Relaxed structures from a DFT study of these cases:
- N on C's site with added H near the interface of nitrided SiO2 on the polar faces of 4H-SiC
- N on C's site near the interface of nitrided SiO2 on the polar faces of 4H-SiC

They can include metastable forms and reference structures, such as a clean host or a free molecule. Learned potentials proposed many of the starting structures, and made any amorphous part.

A periodic cell (C82H4N14O62Si122), relaxed in HSE06:
284
Lattice="11.0972 0 0 -0.4268 11.089 0 -0.4669 -0.38 26.8402" pbc="T T T"
C 7.991 0.701 0.56
C 2.033 2.061 0.731
C 3.289 7.292 0.707
C 0.205 7.944 0.696
C 10.132 2.939 0.82
C 6.338 6.518 0.766
N 5.008 1.377 0.95
C 1.216 5.059 0.887
N 8.375 8.787 0.912
N 5.407 9.566 0.893
N 10.546 10.97 0.921
N 7.097 3.609 0.995
N 4.195 4.285 0.999
N 9.249 5.824 1.032
N 2.452 10.249 0.965
Si 9.732 1.134 1.328
Si 5.027 7.854 1.306
Si 1.993 8.55 1.35
Si 10.047 9.287 1.315
Si 7.105 10.008 1.276
Si 1.579 0.324 1.378
Si 6.684 1.903 1.369
Si 3.762 2.589 1.385
Si 0.768 3.331 1.445
Si 2.947 5.517 1.446
Si 8.047 7.077 1.422
Si 4.141 10.758 1.386
Si 8.777 4.136 1.453
Si 5.844 4.778 1.456
Si -0.16 6.249 1.487
C 9.685 1.134 3.229
C 4.993 7.774 3.217
C 1.993 8.497 3.245
C 10.127 9.238 3.225
C 7.13 10.03 3.201
C 1.58 0.379 3.266
C 6.712 1.857 3.258
C 3.714 2.592 3.278
C 0.748 3.333 3.31
C 8.833 4.088 3.316
C 5.857 4.829 3.32
C 2.883 5.566 3.312
C -0.118 6.287 3.336
C 7.978 7.057 3.294
C 4.143 10.734 3.269
Si 6.279 0.141 3.891
Si 3.288 0.871 3.906
Si 0.302 1.604 3.899
Si 8.408 2.353 3.901
Si 5.428 3.09 3.912
Si 2.455 3.83 3.928
Si 10.549 4.559 3.936
Si 7.558 5.329 3.935
Si 4.584 6.064 3.92
Si 1.592 6.788 3.923
Si 9.689 7.537 3.917
Si 6.699 8.299 3.874
Si 3.71 9.006 3.877
Si 0.723 9.738 3.885
Si 8.839 10.486 3.857
C 6.278 0.139 5.789
C 3.291 0.874 5.798
C 0.303 1.605 5.79
C 8.412 2.352 5.788
C 5.432 3.094 5.799
C 2.448 3.837 5.81
C 10.551 4.565 5.812
C 7.557 5.325 5.813
C 4.58 6.064 5.804
C 1.589 6.794 5.813
C 9.687 7.535 5.8
C 6.694 8.283 5.779
C 3.712 9.005 5.783
C 0.727 9.736 5.781
C 8.836 10.479 5.759
Si 1.584 0.367 6.405
Si 9.688 1.111 6.393
Si 6.708 1.862 6.419
Si 3.727 2.603 6.42
Si 0.739 3.333 6.419
Si 8.834 4.084 6.411
Si 5.852 4.825 6.429
Si 2.877 5.566 6.426
Si -0.129 6.301 6.414
Si 7.978 7.05 6.425
Si 4.995 7.784 6.425
Si 2.009 8.517 6.428
Si 10.115 9.256 6.413
Si 7.131 9.999 6.41
Si 4.145 10.731 6.41
C 1.59 0.356 8.294
C 9.686 1.108 8.263
C 6.707 1.866 8.307
C 3.73 2.606 8.297
C 0.74 3.331 8.299
C 8.827 4.09 8.281
C 5.845 4.823 8.315
C 2.878 5.569 8.303
C -0.132 6.305 8.284
C 7.979 7.046 8.315
C 4.99 7.779 8.315
C 2.008 8.521 8.336
C 10.116 9.259 8.301
C 7.129 9.996 8.301
C 4.147 10.731 8.311
Si -0.13 -0.103 8.924
Si 7.987 0.632 8.932
Si 5 1.377 8.935
Si 2.037 2.07 8.908
Si 10.092 2.839 8.866
Si 7.131 3.597 8.936
Si 1.164 5.093 8.894
Si 9.267 5.806 8.934
Si 6.271 6.548 8.949
Si 0.285 8.017 8.946
Si 8.412 8.772 8.944
Si 5.428 9.493 8.942
Si 2.451 10.24 8.923
Si 4.141 4.331 8.956
Si 3.286 7.285 8.974
C 10.082 2.839 10.712
C -0.144 -0.082 10.798
C 7.981 0.638 10.826
C 4.983 1.368 10.828
C 2.045 2.002 10.766
C 7.133 3.601 10.827
C 1.167 5.092 10.751
C 9.268 5.804 10.832
C 6.266 6.549 10.842
C 0.268 8.002 10.831
C 8.412 8.781 10.832
C 5.407 9.486 10.839
N 2.516 10.246 10.784
C 4.136 4.334 10.861
C 3.252 7.316 10.876
Si 0.741 3.304 11.144
Si 9.703 1.152 11.427
Si 6.697 1.877 11.436
Si 8.865 4.067 11.436
Si 7.988 7.054 11.435
Si 7.123 10.001 11.449
Si 4.167 10.737 11.443
Si 3.685 2.597 11.467
Si 5.859 4.824 11.48
Si 2.835 5.56 11.494
Si -0.118 6.268 11.484
Si 4.973 7.754 11.498
Si 1.917 8.558 11.528
Si 10.136 9.292 11.478
Si 1.548 0.275 11.561
H 0.859 9.829 12.082
C 0.735 3.33 12.867
C 9.726 1.174 13.327
C 6.679 1.888 13.301
C 8 7.06 13.297
C 7.102 10.014 13.331
C 4.112 10.709 13.323
C 3.69 2.618 13.372
C 8.903 4.052 13.35
C 5.907 4.834 13.391
C 2.827 5.499 13.428
C -0.124 6.257 13.437
C 4.974 7.722 13.418
C 1.992 8.459 13.405
C 10.096 9.313 13.39
C 1.594 0.45 13.538
Si 6.247 0.165 13.928
Si 0.357 1.853 13.902
Si 8.406 2.359 13.916
Si 2.209 3.738 13.882
Si -0.373 4.39 13.889
Si 7.667 5.334 13.92
Si 3.689 8.973 13.942
Si 8.799 10.556 13.938
Si 3.328 0.904 14.011
Si 5.421 3.132 13.987
Si 9.677 7.586 13.956
Si 6.704 8.266 13.964
Si 0.722 9.743 14.047
Si 4.553 5.96 14.055
Si 1.574 6.723 14.093
C 0.726 3.32 15.181
H 6.721 8.269 15.444
O 7.965 5.455 15.532
O 3.65 0.971 15.628
O 8.382 2.19 15.554
O 3.494 8.958 15.563
O 8.542 10.741 15.571
N 6.293 0.412 15.67
N 5.38 3.107 15.748
O 4.553 5.674 15.694
N 9.51 7.774 15.668
N 0.735 9.423 15.808
N 1.637 6.794 15.868
Si 7.914 0.755 16.177
Si 5.062 1.471 16.286
H 0.707 3.3 16.268
Si 2.128 8.446 16.283
Si 8.996 6.321 16.429
Si 5.018 4.496 16.732
O 10.365 5.446 16.702
Si -0.612 8.776 16.692
Si 0.613 6.261 17.181
O 6.128 5.177 17.709
O 8.227 6.767 17.748
O 0.027 7.684 17.723
O 7.898 0.869 17.755
O 3.931 3.93 17.837
O 2.577 8.437 17.814
O 9.783 9.698 17.821
O 4.911 1.52 17.902
Si 6.883 6.347 18.522
O 1.157 5.661 18.611
Si 4.001 2.584 18.749
O 5.967 7.672 18.696
O 0.282 0.662 18.823
O 2.518 1.985 18.95
Si 10.015 10.479 19.209
Si 7.618 0.379 19.257
Si 2.463 8.858 19.35
O 6.027 10.335 19.309
O 2.07 10.424 19.383
Si 1.722 0.745 19.564
Si 5.533 8.837 19.734
O 8.999 -0.249 19.763
O 7.445 5.808 19.93
Si 0.682 6.381 20.026
O 3.944 8.773 19.974
O 7.41 1.721 20.128
O 10.144 6.208 20.125
O 1.427 7.841 20.085
O 4.614 2.782 20.222
O -0.38 9.834 20.561
Si 8.807 5.506 20.748
O 8.924 3.877 20.845
O 6.21 8.464 21.143
O 1.416 0.883 21.162
Si 7.913 2.699 21.326
O 1.19 5.672 21.397
Si 5.127 2.609 21.74
Si 0.209 10.699 21.825
O 6.544 3.381 21.881
O 5.445 1.075 22.173
O 8.57 6.099 22.223
O 7.623 10.41 22.156
O 8.634 1.832 22.491
Si 6.619 9.205 22.5
O 10.529 0.073 22.773
O 3.995 3.118 22.757
O 1.26 9.937 22.797
Si 8.971 0.332 22.999
Si 1.294 5.779 23
O 5.343 9.818 23.268
O 7.349 8.145 23.428
Si 5.294 0.238 23.549
O 1.842 4.367 23.526
Si 7.736 6.595 23.49
O 2.339 6.916 23.462
O 6.402 5.701 23.689
O -0.09 6.109 23.756
O 3.735 0.213 23.882
Si 3.19 3.664 24.034
Si 2.037 10.366 24.158
O 8.618 0.017 24.565
O 4.583 7.32 24.687
O 6.145 0.87 24.795
O 4.196 4.687 24.779
Si 5.291 5.868 24.837
O 8.645 6.534 24.806
Si 2.989 7.527 24.798
O 2.554 9.057 24.925
O 1.518 0.144 25.132
O 2.649 2.546 25.072
Si 10.128 6.048 25.11
O -0.045 2.171 25.233
O 8.282 2.362 25.368
Si 7.608 0.864 25.522
O 9.978 4.471 25.491
Si 1.433 1.662 25.692
Si 9.74 2.912 25.843
O 2.545 6.722 26.143
O -0.297 7.138 26.144
O 6.102 5.877 26.227
H 0.788 4.685 26.638
